Simulation summary

Sr4YBiSe4 (I4/m) by r²SCAN -> enthalpy of formation -2.07 eV per atom